compound & space group & method & heat of formation [eV/atom] & expt. \\
\hline
FrFeP & C2/m & r2SCAN+rVV10 & -0.39 & - \\
YCuGa5 & P4/mmm & r²SCAN & -0.33 & - \\
Zn2Ga & Fd-3m & r²SCAN & 0.14 & - \\
langbeinite-type Cs2Ni2Mo3O12 & - & r2SCAN+U & -1.93 & - \\
C13H10N4S & C2/c & r2SCAN+rVV10 & 0.13 & - \\
RbCo2ScCl8 & C2/m & r2SCAN+U+rVV10 & -1.66 & - \\
SrCuRuO6 & C2 & r²SCAN & -1.29 & - \\
Pd3Au2In2 & C2/m & r²SCAN & -0.38 & - \\
NaPbIn2Br6 & R3 & r2SCAN+rVV10 & -1.00 & - \\
Li2Ni(CO3)2·4H2O & P21/c & r2SCAN+U+rVV10 & -1.40 & - \\
Ag2CuF4 & Cmmm & r²SCAN & -1.35 & - \\
Sc2Te & I4/mmm & r²SCAN & -0.88 & - \\
Rb2Mg2O3 & P21/c & r²SCAN & -2.09 & - \\
Ba3IrCl2 & C2/m & r2SCAN+rVV10 & -1.61 & - \\
Zr2TiBi & P4/mmm & r²SCAN & -0.26 & - \\
CaRu4Sb12 & Im-3 & r²SCAN & -0.33 & - \\
NaAg(NO3)2 & C2/c & r²SCAN & -0.64 & - \\
Ba3Er2Cu2PtO10 & C2/m & r2SCAN+U & -2.52 & - \\
CsSiH5 & Imma & r²SCAN & -0.14 & - \\
Rb3Mn2SnCl9 & P-3m1 & r2SCAN+U+rVV10 & -1.80 & - \\
CrMnPt6 & P4/mmm & r²SCAN & -0.42 & - \\
gamma-calcium metaphosphate & - & r²SCAN & -2.72 & CaP2O6 (amorphous): formation enthalpy = -587 kcal/mol, or -2.828 eV/atom (298 K) \\
Ge2ON2 & Cc & r²SCAN & -0.62 & - \\
Ag3TcBr6Cl2 & C2/m & r2SCAN+rVV10 & -0.53 & - \\